DFT results

1. HfS2, sheet, +0.75% biaxial strain in its plane: SevenNet-0 (machine-learned potential) strain energy 1.122 meV atom⁻¹, mean in-plane 2D stress (positive = tensile) 0.617 N/m